DFT results

* BiCa4SbO in Cmcm, #63: LDA hole mass (harmonic mean over directions) 0.206 m_e
* Hg2Y2Cs2Se5S in Amm2, #38: PBEsol hole mass (harmonic mean over directions) 0.439 m_e, energy of mixing from CsYHgSe3 and CsYHgS3 in the Cmcm structure 0.241 meV/atom